free-standing (0001) film of 10 cation layers cut from layered hexagonal (P63/mmc) GaN, indices based on a 3.3 × 3.3 × 4.7 Å unit cell, bare surfaces
functional: r2SCAN+rVV10
remark: not checked against measurements
surface stress σs parallel to the 3.31 Å side of the cell (+ tensile, − compressive): 2.10 N/m
surface stress component perpendicular to the 3.31 Å axis (positive in tension): 2.11 N/m
magnitude of the surface stress fxy (x along the 3.31 Å cell edge): 0.01 N/m

F/NH-terminated amorphous Si3N4 (4.3 F nm⁻², 4.3 NH nm⁻²), reaction HfCp(NMe2)3 → Hf(C5H5)(NMe2)2* + NMe2* (opening one of the surface's Si-N bonds; HfCp(NMe2)3 = (cyclopentadienyl)tris(dimethylamido)hafnium), 1.16 nm² supercell
functional: r2SCAN+rVV10
remark: this method missed its lab check on barriers; a higher saddle may lie on the way; crowded by its periodic images; its edge-sharing tetrahedra may be unusually reactive; one patch of a glass that a learned potential made; the adsorbed molecule has a nearly broken bond; the saddle covers only part of the step; the slab has a lower form
activation barrier from the adsorbed state: 0.35 eV

a-In-Ga-O (cation ratio In:Ga = 1:2), O atom (bonded to 1 In and 2 Ga; 2.85 Å from the defect) at an O vacancy (charge +2; the missing O was bonded to 4 Ga; nearest metals Ga at 2.1 Å, Ga at 2.1 Å, Ga at 2.1 Å, Ga at 2.2 Å and Ga at 3.3 Å)
functional: r2SCAN
remark: such values missed their lab check; a learned potential made the glass; the sign means little, as η is near 1
oxygen-17 quadrupolar coupling C_Q: 4.74 MHz
quadrupole asymmetry parameter η: 0.94

single interstitial Au atom in a-Ta75Si25, relaxation started from the biggest holes in the network, averaged over sites
functional: PBEsol on r2SCAN geometries
remark: the same calculation in r2SCAN missed its lab check; a learned potential made the glass; single hops understate the barrier to diffusion
smallest single-jump activation barrier: 0.81 eV
E_sol at the saddle point of the easiest hop, referenced to bulk Au: 2.13 eV

a-HfO2, reaction Hf-O + NH3 → Hf-NH2 + H-O of one molecule with one Hf-O bond, representative scissile bond of 2.25 Å, attacked Hf center 6-fold coordinated by O, departing O 3-fold by Hf, angled 106° and 140° from that bond
functional: PBE0-D3(BJ) on r2SCAN+rVV10 geometries
remark: the same calculation in r2SCAN+rVV10 missed its lab check on reaction energies; a learned potential made the glass; other bonds change too; the search is unsure in glasses with a metal; the attacked bond doesn't fully break
reaction energy relative to the gas-phase molecule and the pristine glass (negative = exothermic): 1.14 eV

Al-site Ni in the Σ5 (210)/[001] symmetric tilt GB of NiAl with the CsCl structure, with 1.36 solute atoms per square nanometre
functional: r2SCAN + Landauer transport
remark: this method missed its lab check on pure metals' clean boundaries; may not be converged
change in specific resistance relative to the clean grain boundary: 0.054 fΩ m²
resistance-area product: 0.871 fΩ m²
mean reflection coefficient for electrons: 47.0 %
Landauer–Büttiker conductance per unit area: 0.5395 ×10¹⁵ S/m²

anatase TiO2 supercell of 16 formula units with 1 Ti replaced by Al and 1 Li added interstitially, most stable arrangement identified, C2 cell fully relaxed at 0 GPa, ideal anatase axis convention with a ≤ b
functional: r2SCAN+rVV10
remark: not checked against measurements
length of lattice vector a: 3.783 Å
cell parameter along the b axis: 3.783 Å
lattice parameter c: 9.453 Å
Vf.u.: 33.83 Å^3
maximum absolute deviation of the lattice angles α, β, γ from 90°: 0.1 degrees

single F-for-O substitution in an amorphous oxide with cation composition In:Ga:Zn = 4:1:1, EF − E_CBM = 0, vs. ½F2 and ½O2
functional: HSE06
remark: a learned potential made the glass; not checked against measurements; some sites trap no further electrons
formation energy spread (1σ) over sites at charge +1: 0.28 eV